DFT results

[DFT-r2SCAN] MoNiP2 [#194], neutral phosphorus monovacancy, 32 atoms per supercell: average DOS within approximately ±0.4 eV of the Fermi level = 0.362 states/eV per atom
[DFT-PBEsol] MnFePtNi5 [Immm], Cu substituting for Pt, 1 in 4: a = 5.050 Å, length of lattice vector b = 5.052 Å, cell length c = 7.083 Å, average distance from the dopant site to its 12 nearest neighbors = 2.484 Å, per-atom volume change ΔV/V0 = -1.270 %
[LDA (VWN)] YLa [#166], (10-10) surface plane, film thickness 7.4 Å (remark: doubtful: it includes the strain energy of another functional's geometry): γ_surf = 1.08 J/m^2
[DFT-r2SCAN] A-gadolinium oxide, (0001) surface plane, film thickness 5.8 Å: maximum atom-resolved spin moment = 6.835 μB
[DFT-r2SCAN] NbTiO4 [#65], (100) surface plane, film thickness 6.6 Å: workfunction = 4.65 eV
[HSEsol] HgTe [F-43m], (110) surface, 9.4 Å film: EA = 4.35 eV [observed: HgTe (F-43m): electron affinity 5.5 eV]
[DFT-r2SCAN] ZnAl2S4 [Fd-3m]: computed width of the largest electronic gap close to EF = 2.920 eV, computed energy separation between the highest filled and lowest empty states = 2.920 eV [observed: band gap 3.42 eV (spinel)]
[PBEsol+U] Cs2AuCuO2 [C2/m], (010) surface, 11.6 Å film: EA = 1.00 eV
[PBE+D3(BJ)] ordered Sb2S1.5Te1.5 [#12]: ΔHf = -0.21 eV/atom
[EAM (force field)] AgW3Ta [#8]: volume = 16.9 A^3/atom
[DFT-PBE] Al2Co [#164]: average DOS within approximately ±0.4 eV of the Fermi level = 0.728 states/eV per atom, near-EF spin polarization = -41.51 %, maximum atom-resolved spin moment = 1.433 μB
[SevenNet-l3i5 (machine-learned potential)] ZrTiPTe2 [#12], 2D form, 1-layer slab (remark: doubtful: it includes the strain energy of another functional's geometry): ΔHf = -1.02 eV/atom
[DFT-PBEsol] ordered InP0.25As0.25Sb0.5 [#8], antimony-site silicon (site 2 of 2), ε_biaxial = +3%, strain plane (001) in the ordered-cell basis, Si doping level 25%: a = 15.15 Å, length of lattice vector b = 4.552 Å, cell length c = 7.260 Å, average distance from the dopant site to its 4 nearest neighbors = 2.609 Å, per-atom volume change ΔV/V0 = -3.211 %
[DFT-PBE] ordered Sn0.2Si0.8 [#8], neutral tin monovacancy (site 1 of 2), 30 atoms per supercell (remark: doubtful: the moment doesn't fit the electron count, so bands are partly filled on this k-mesh): net magnetic moment of the simulation cell (spin only) = 0.556 μB, maximum atom-resolved spin moment = 0.122 μB
[DFT-PBEsol] wurtzite aluminum antimonide, (10-10) surface plane, film thickness 7.5 Å: computed E_gap = 1.03 eV [observed: bulk AlSb (phase not stated): band gap 1.6 eV (indirect, conduction minimum near X)]
[HSE06@PBE] sulfur (S) [#152]: computed width of the largest electronic gap close to EF = 3.618 eV, computed energy separation between the highest filled and lowest empty states = 3.618 eV [observed: S (native sulfur, Fddd): band gap 2.6 eV (approximate)]